Calculated properties

At the r²SCAN level, an O atom (bonded to 1 In, 1 Ga and 2 Zn; 3.43 Å from the defect) at interstitial H (charge -1; as H on metal; nearest metals Ga at 1.6 Å, In at 2.1 Å, In at 2.7 Å, Zn at 3.3 Å and In at 3.4 Å) in am-InGaZnO4 (remark: not checked against measurements; a learned potential made the glass; usually not the lowest form at this charge; without the cell's charged background, about 0.2 eV higher per unit of positive charge; with the core hole its sign may differ) shows an O 1s binding energy shift without final-state effects, relative to the O average in the defect-free film of -0.06 eV and a ΔE_B(O 1s, initial state) with respect to the same site in the defect-free cell of -0.04 eV.

At the r²SCAN level, an O atom (bonded to 1 Ga and 3 Zn; 2.72 Å from the defect) at an O vacancy holding two H (charge 0; as two H on metals; the missing O was bonded to 2 In and 1 Ga; nearest metals Ga at 1.8 Å, In at 2.1 Å, Zn at 3.0 Å, In at 3.2 Å and Zn at 3.4 Å) in amorphous In-Ga-Zn oxide (In:Ga:Zn = 5:1:6) (remark: not checked against measurements; a learned potential made the glass; includes a lasting rearrangement of the glass; with the core hole its sign may differ) shows an O 1s binding energy shift without final-state effects, relative to the O average in the defect-free film of 0.32 eV and a ΔE_B(O 1s, initial state) with respect to the same site in the defect-free cell of 0.04 eV.

At the r²SCAN level, an O atom (bonded to 1 Ga and 2 Zn; 3.48 Å from the defect) at an O vacancy holding two H (charge 0; as two H on metals; the missing O was bonded to 1 In, 2 Ga and 1 Zn; nearest metals Zn at 1.9 Å, Ga at 2.0 Å, In at 2.2 Å, Ga at 3.0 Å and Ga at 3.2 Å) in amorphous In-Ga-Zn oxide (In:Ga:Zn = 1:2:1) (remark: not checked against measurements; a learned potential made the glass; includes a lasting rearrangement of the glass; with the core hole its sign may differ) shows an O 1s binding energy shift without final-state effects, relative to the O average in the defect-free film of -0.44 eV and a ΔE_B(O 1s, initial state) with respect to the same site in the defect-free cell of -0.08 eV.

According to r²SCAN, an O atom (neighbours Ga at 1.85 Å (which has 4 O), Ga at 1.86 Å (4 O), In at 2.19 Å (6 O)) in amorphous In-Ga-Zn oxide (In:Ga:Zn = 4:2:3) (defect-free, quenched sample 5) (remark: not checked against measurements; a learned potential made the glass) has an O 1s binding energy shift without final-state effects, relative to the O average in the defect-free film of -0.07 eV.